We ran HSE06 on Si replacing Ga (SiGa) in β-Ga2O3 (Ga_tet site, +1 charge state) and found that its Si self-force constant along the softest principal axis is 37.9 eV/Å², its on-site force constant of Si along the intermediate principal axis is 43.5 eV/Å² and its maximum principal value of the onsite force-constant tensor Φ_ii of the silicon atom is 44.8 eV/Å². We ran PBEsol on diamond cubic Si (space group Fd-3m, no. 227) and found that its isotropic on-site force constant of Si is 13.1 eV/Å². When Si at an interstitial site (Si_{i}) in diamond (C) (q = -1, spin S = 1/2) is calculated with HSE06 (remark: from a small supercell, whose images affect the defect strongly), the Si self-force constant along the softest principal axis is 47.3 eV/Å², the on-site force constant of Si along the intermediate principal axis is 49.2 eV/Å² and the maximum principal value of the onsite force-constant tensor Φ_ii of the silicon atom is 74.2 eV/Å². We ran PBEsol on Si on As's site in cubic BAs (space group F-43m) (charge -1) and found that its isotropic on-site force constant of Si is 19.1 eV/Å². We ran HSE06 on Si at an interstitial site (Si_{i}) in Ge-I (q = +2) (remark: from a small supercell, whose images affect the defect strongly) and found that its isotropic on-site force constant of Si is 4.3 eV/Å². We ran r2SCAN on Si on Al's site in AlSb (space group F-43m) (charge +1) and found that its isotropic on-site force constant of Si is 9.7 eV/Å². When Si on Al's site in zinc-blende AlAs (space group F-43m) (charge +1) is calculated with r2SCAN, the isotropic on-site force constant of Si is 12.2 eV/Å². When Si replacing In (SiIn) in ZnInGaO4 (space group R3m, no. 160) (modeled as ordered, charge state q = +1) is calculated with PBEsol (remark: its small supercell probably lowers the symmetry), the Si self-force constant along the softest principal axis is 15.9 eV/Å², the on-site force constant of Si along the intermediate principal axis is 19.4 eV/Å² and the maximum principal value of the onsite force-constant tensor Φ_ii of the silicon atom is 19.5 eV/Å².